At the ωB97M-V//PBE0-D3(BJ) level, the gas-phase reaction Ti(NEtMe)4 + H2 → TiH(NEtMe)3 + HNEtMe (remark: not checked against measurements) shows an enthalpy of reaction at 298 K of 79.7 kJ/mol, a Gibbs energy change on reaction at 298 K and 1 bar of 64 kJ/mol, a Gibbs energy change on reaction at 500 K and 1 bar of 52 kJ/mol and a Gibbs energy change on reaction at 700 K and 1 bar of 40 kJ/mol.

According to ωB97M(2)//PBE0-D3(BJ), the gas-phase reaction Sb(OtBu)3 + H2O → Sb(OH)(OtBu)2 + tBuOH (remark: not checked against measurements) has an enthalpy of reaction at 298 K of 3.3 kJ/mol.

According to optB88-vdW//PBE0-D3(BJ), the gas-phase reaction SiH2Cl2 → SiH2Cl + Cl (remark: not checked against measurements) has an enthalpy of reaction at 298 K of 442.5 kJ/mol.

According to PBE0-D3(BJ), the gas-phase reaction WEt6 + H2O → WEt5(OH) + C2H6 (remark: not checked against measurements) has an enthalpy of reaction at 298 K of -140.3 kJ/mol and a ΔS(298 K, 1 bar) for the reaction of 8 J/(mol K).

At the ωB97M-V//ωB97X-D3(BJ) level, the gas-phase formation of Hf(NH2NH)I3 and HI from HfI4 and N2H4 by protonolysis (remark: this method missed its lab check on transition metals' reaction enthalpies) shows a ΔH_rxn at 298 K of -8.7 kJ/mol, a reaction free energy ΔG at 100 °C and 1 bar of -9.2 kJ/mol, a reaction free energy ΔG at 200 °C and 1 bar of -9.9 kJ/mol, a reaction free energy ΔG at 300 °C and 1 bar of -10.9 kJ/mol and a reaction free energy ΔG at 400 °C and 1 bar of -12.1 kJ/mol.

According to ωB97M-V//PBE0-D3(BJ), the gas-phase reaction TaHI4 → TaI3 + HI (remark: not checked against measurements; unsure, as CCSD(T) disagrees) has an enthalpy of reaction at 298 K of 214.5 kJ/mol, a Gibbs energy change on reaction at 298 K and 1 bar of 163 kJ/mol, a Gibbs energy change on reaction at 500 K and 1 bar of 127 kJ/mol and a Gibbs energy change on reaction at 700 K and 1 bar of 91 kJ/mol.

According to PBE0-D3(BJ)//ωB97X-D3(BJ), the gas-phase protolysis ScCl3 + CH3OH → Sc(CH3O)Cl2 + HCl (remark: the same calculation in ωB97M-V missed its lab check on transition metals' reaction enthalpies) has a ΔH_rxn at 298 K of 13.1 kJ/mol.

At the PBE0-D3(BJ)//ωB97X-D3(BJ) level, the bimolecular oxidative-addition reaction between MoCl4(g) and Si2H6(g) producing Mo(SiH3)2Cl4(g) (remark: the same calculation in ωB97M-V missed its lab check on transition metals' reaction enthalpies) shows a ΔH_rxn at 298 K of 104.9 kJ/mol.

According to ωB97M-V//ωB97X-D3(BJ), the gas-phase protolysis Pt(acac)2 + HCOOH → Pt(HCOO)(acac) + Hacac (Hacac: acetylacetone (enol), acac: acetylacetonate) (remark: this method missed its lab check on transition metals' reaction enthalpies) has a ΔH_rxn at 298 K of 56.1 kJ/mol, a reaction free energy ΔG at 100 °C and 1 bar of 47.6 kJ/mol, a reaction free energy ΔG at 200 °C and 1 bar of 44.9 kJ/mol, a reaction free energy ΔG at 300 °C and 1 bar of 42.0 kJ/mol and a reaction free energy ΔG at 400 °C and 1 bar of 39.1 kJ/mol.

At the r2SCAN-D4//ωB97X-D3(BJ) level, the bimolecular oxidative-addition reaction between Ru(CO)4(g) and SiH2Cl2(g) producing Ru(SiH2Cl)Cl(CO)4(g) (remark: the same calculation in ωB97M-V missed its lab check on transition metals' reaction enthalpies) shows a ΔH_rxn at 298 K of -81.7 kJ/mol.

According to PBE0-D3(BJ)//ωB97X-D3(BJ), the gas-phase ligand exchange Ti(N(CH3)2)4 + AlH3 → TiH(N(CH3)2)3 + AlH2(N(CH3)2) (remark: not checked against measurements) has a ΔH_rxn at 298 K of -0.2 kJ/mol.

According to r2SCAN-D4//ωB97X-D3(BJ), the gas-phase reaction MoOF4 + Si(NH2)3 → MoF4 + Si(O)(NH2)3 (second reactant: a molecular model of a K centre, which is a threefold Si with an unpaired electron; surface modeled: silicon nitride) (remark: not checked against measurements; the pair has a much lower bound form, so the molecule may stay on the site instead) has a ΔH_rxn at 298 K of 113.7 kJ/mol.

At the RPBE//PBE0-D3(BJ) level, the gas-phase reaction Sc(Me-amd)Cp2 → Sc(CH3NC(CH2)NCH3)Cp + CpH (Me-amd: N,N'-dimethylacetamidinate) (remark: not checked against measurements) shows an enthalpy of reaction at 298 K of 214.9 kJ/mol.

At the CCSD(T)//ωB97X-D3(BJ) level, the vapor-phase conversion of Al(CH3)3 and AlI3 into Al(CH3)2I and Al(CH3)I2 by exchange of ligands (remark: not checked against measurements) shows a ΔH_rxn at 298 K of -29.3 kJ/mol.

According to PBE0-D3(BJ), the gas-phase reaction MgBr2 + H2O → MgBr(OH) + HBr (remark: not checked against measurements) has an enthalpy of reaction at 298 K of 87.3 kJ/mol and a ΔS(298 K, 1 bar) for the reaction of 16 J/(mol K).

According to PBE0-D3(BJ)//ωB97X-D3(BJ), the gas-phase reaction CH3CH2SH + SiF(OSiH3)3 → HF + Si(OSiH3)3(SCH2CH3) (second reactant: a molecular model of a fluoride; surface modeled: silica) (remark: not checked against measurements) has a ΔH_rxn at 298 K of 81.1 kJ/mol.

According to PBE0-D3(BJ), the gas-phase reaction SnH3(NiPr2) → SnH4 + iPrN=CMe2 (remark: not checked against measurements) has an enthalpy of reaction at 298 K of 54.2 kJ/mol and a ΔS(298 K, 1 bar) for the reaction of 162 J/(mol K).

According to r2SCAN-D4//ωB97X-D3(BJ), the gas-phase protolysis RhH(CO)4 + CH3OH → Rh(CH3O)(CO)4 + H2 (remark: the same calculation in ωB97M-V missed its lab check on transition metals' reaction enthalpies) has a ΔH_rxn at 298 K of 91.3 kJ/mol.

At the PW6B95-D3(BJ)//ωB97X-D3(BJ) level, the gas-phase reaction WF6 + SiH(OSiH3)3 → WHF5 + SiF(OSiH3)3 (second reactant: a molecular model of a hydride; surface modeled: silica) (remark: not checked against measurements) shows a ΔH_rxn at 298 K of 16.2 kJ/mol.

At the r2SCAN-D4//ωB97X-D3(BJ) level, TiI4 + SiF2 → Ti(SiF2I)I3 (insertion, gas phase) (remark: the same calculation in ωB97M-V missed its lab check on transition metals' reaction enthalpies; the bond is only partly broken in the product) shows a ΔH_rxn at 298 K of -57.5 kJ/mol.

According to PBE0-D3(BJ)//ωB97X-D3(BJ), the gas-phase reaction RuCp2 + SiH(OSiH3)3 → RuHCp + Si(OSiH3)3(cyclo[CHCHCHCHCH]) (second reactant: a molecular model of a hydride; surface modeled: silica) (remark: not checked against measurements) has a ΔH_rxn at 298 K of 330.1 kJ/mol.

According to r2SCAN+rVV10//PBE0-D3(BJ), the gas-phase reaction Ru(C6H6)(tmm) → Ru(C6H6) + tmm (tmm: trimethylenemethane) (remark: not checked against measurements; a species has a lower, rearranged form) has an enthalpy of reaction at 298 K of 474.1 kJ/mol.

According to PBE0-D3(BJ)//ωB97X-D3(BJ), the abstraction AlH(CH3)2(g) + H(g) → Al(CH3)2(g) + H2(g) has a ΔH_rxn at 298 K of -79.0 kJ/mol.

At the ωB97M-V//PBE0-D3(BJ) level, the gas-phase reaction IrCl(CO)2 + NH3 → Ir(NH2)(CO)2 + HCl (remark: not checked against measurements) shows an enthalpy of reaction at 298 K of 55.5 kJ/mol, a Gibbs energy change on reaction at 298 K and 1 bar of 58 kJ/mol, a Gibbs energy change on reaction at 500 K and 1 bar of 59 kJ/mol and a Gibbs energy change on reaction at 700 K and 1 bar of 59 kJ/mol.

According to optB88-vdW//PBE0-D3(BJ), the gas-phase reaction AlHCl2 → AlCl + HCl (remark: the same calculation in ωB97M-V missed its lab check) has an enthalpy of reaction at 298 K of 202.8 kJ/mol.

According to PW6B95-D3(BJ)//ωB97X-D3(BJ), the vapor-phase conversion of AlCl3 and SiH2I2 into AlCl2I and SiH2ClI by exchange of ligands (remark: not checked against measurements) has a ΔH_rxn at 298 K of -1.4 kJ/mol.

According to ωB97M(2)//PBE0-D3(BJ), the gas-phase reaction AlH2(MeCp) → AlH + cyclo[C(CH3)CHCH2CHCH] (remark: not checked against measurements) has an enthalpy of reaction at 298 K of 199.3 kJ/mol.

According to r2SCAN-D4//ωB97X-D3(BJ), Si2H6 + SiH2 → Si3H8 (insertion, gas phase) has a ΔH_rxn at 298 K of -256.5 kJ/mol.

At the CCSD(T)//ωB97X-D3(BJ) (ωB97X-V for some structures) level, the bimolecular oxidative-addition reaction between Ru(C6H6)(g) and HI(g) producing RuH(C6H6)I(g) (remark: the same calculation in ωB97M-V missed its lab check on transition metals' reaction enthalpies) shows a ΔH_rxn at 298 K of -280.2 kJ/mol.

At the PBE0-D3(BJ)//ωB97X-D3(BJ) level, the gas-phase protolysis CuCl + CH3CH(CH3)OH → Cu(CH3CH(CH3)O) + HCl (remark: the same calculation in ωB97M-V missed its lab check on transition metals' reaction enthalpies) shows a ΔH_rxn at 298 K of 120.2 kJ/mol.

According to ωB97M-V//PBE0-D3(BJ), the gas-phase reaction AlMe2(NHiPr) → AlMe2(NH2) + propene (remark: not checked against measurements) has an enthalpy of reaction at 298 K of 62.1 kJ/mol, a Gibbs energy change on reaction at 298 K and 1 bar of 12 kJ/mol, a Gibbs energy change on reaction at 500 K and 1 bar of -25 kJ/mol and a Gibbs energy change on reaction at 700 K and 1 bar of -62 kJ/mol.

At the optB88-vdW//PBE0-D3(BJ) level, the gas-phase reaction Hf(N(CH3)2)4 → Hf(CH3NCH2)(N(CH3)2)2 + HN(CH3)2 (remark: not checked against measurements) shows an enthalpy of reaction at 298 K of 254.2 kJ/mol.